DFT results

According to r2SCAN, SnO₂:Nb (P42/mnm, 2.08% of Sn sites, [Nb] = 5.7×10²⁰ cm⁻³) (periodic array of neutral dopants, at the undoped r2SCAN lattice, no spin-orbit coupling) (remark: not checked against measurements; dopant states pin the Fermi level, so the carrier count is an estimate) has a dopant scattering potential for electrons (rms matrix element times cell volume, between states 0.57 Å⁻¹ apart and 1.07 eV from the band edge) of 51 eV Å³.
According to r2SCAN+rVV10, Si0.5Ge0.5(100)-(2×1), with one H on each dimer atom, after replacing 1.6 H per nm² by Br (1.23 nm² cell) (remark: from a provisional projection; one random arrangement of the alloy) has a mean Br-Si ICOHP (added Br bonded to 1 Si) of -6.15 eV and a mean Br-Si bond order ICOBI (added Br bonded to 1 Si) of 0.90.
According to harmonic transition-state theory on optB88-vdW//rev-vdW-DF2, the decomposition of CH₂NH₂* into CH₂NH* and H* over the Mo/Si-terminated (110) facet of MoSi₂ in its tetragonal phase (remark: the same calculation in rev-vdW-DF2 missed its lab check on barriers) has a log10 of the forward rate constant in s⁻¹ (200 °C) of 1.6, a log10 of the forward rate constant in s⁻¹ (300 °C) of 3.5, a log10 of the forward rate constant in s⁻¹ (400 °C) of 4.8 and a log10 of the backward rate constant in s⁻¹ (300 °C, per site at unit coverages) of -0.8.
According to ωB97X-D3(BJ), the vapor-phase conversion of Al(C₂H₅)₃ and AlH₃ into AlH(C₂H₅)₂ and AlH₂(C₂H₅) by exchange of ligands has a Al-C distance (reacting bond in the first reactant) of 1.96 Å, a Al-C Mayer bond order (reacting bond in the first reactant) of 1.03, a Hirshfeld charge on the Al in the first reactant of 0.57 e, a Al-H distance (reacting bond in the second reactant) of 1.59 Å, a Al-H Mayer bond order (reacting bond in the second reactant) of 0.95 and a Hirshfeld charge on the Al in the second reactant of 0.49 e.
At the r2SCAN+rVV10 level, wurtzite GaN with Sc on 25% of the cation sites ((0001) film at -1% biaxial strain, one quasi-random Ga36Sc12N48 cell) shows a mean Bader charge of Ga of 1.65 e, a mean Bader charge of Sc of 1.89 e and a mean Bader charge of N of -1.71 e.
At the r2SCAN+rVV10 level, free-standing monolayer WS2 (2H) under 2% biaxial compression (remark: such values missed their lab check) shows a valence band maximum relative to the vacuum level of -5.87 eV.
According to LAK, P1 Ru1 Ta1 (Pnma, #62) (r2SCAN structure, axes b < a < c) has a ballistic conductance per area (across the (111) plane) of 0.196 ×10¹⁵ S/m².
At the r2SCAN+rVV10//rev-vdW-DF2 level, the reaction Al(N(CH3)2)2(iPr-amd)* → Al(N(CH3)2)(iPr-amd)* + N(CH3)2* on Al/Co-terminated CoAl(110) (iPr-amd: N,N'-diisopropylacetamidinate) (remark: the same calculation in rev-vdW-DF2 missed its lab check; the slab's lower magnetic state isn't used) shows an activation barrier from the adsorbed reactant of 0.48 eV and an energy of the transition state relative to the gas-phase reactant of -1.59 eV.
At the TASK level, interstitial hydrogen near the interface between amorphous HfO₂ and the underlying amorphous InGaZnO₄ (5.8 Å into the amorphous InGaZnO4 from interface 1, bonded to 1 O at charge +1, bonded to 1 Ga + 1 In + 1 Zn at charge -1) (remark: one site in one model; shallow levels aren't counted) shows a stable charge across the gap of amorphous InGaZnO4 of 1 e.
At the r2SCAN level, an O atom (bonded to 1 In, 1 Ga and 2 Zn; to 2 In and 1 Zn without the defect; 2.60 Å from the defect) at interstitial H (charge -1; as a hydroxyl; nearest metals Ga at 2.4 Å, Ga at 2.5 Å, Zn at 2.5 Å, Ga at 2.6 Å and In at 2.7 Å) in a-InGaZnO₄ (cooling rate 3 K/ps) (remark: such values missed their lab check; a learned potential made the glass; metals trap two of the electrons, and in HSE06 such forms are almost never as stable as charge +1; includes a lasting rearrangement of the glass; the sign means little, as η is near 1) shows a quadrupole coupling C_Q of ¹⁷O of -2.87 MHz and a field-gradient asymmetry η of 0.92.
According to transition-state theory on rev-vdW-DF2//r2SCAN+rVV10 (no better than guessing on published processes), the initial uptake of TaCl5 with no inhibitor on bare Mo(110) versus amorphous SiO2 with 4.1 OH per nm² (precursor at 10 Pa) (remark: this method missed its lab check on sticking probabilities; first steps on ideal surfaces, not a film's selectivity; one patch of a glass that a learned potential made; the slab has a lower form; this approach missed its lab check on selectivity; uptake on Mo(110) may be too high) has a log10 of the uptake rate on Mo(110) over that on SiO2 (250 °C) of 0.4, a log10 of the uptake rate on Mo(110) over that on SiO2 (400 °C) of 0.8 and a log10 of the uptake rate on Mo(110) over that on SiO2 (550 °C) of 1.0.
At the HSE06 level, Hf on As's site in monoclinic As2Se3 (P21/c) (on the 4e site with 3 Se neighbours at a mean 2.42 Å, with the pure elements as reservoirs) (remark: a hybrid suits this metal reservoir poorly; not checked against measurements) shows a formation energy with Fermi level at valence band top (charge -3) of 3.45 eV.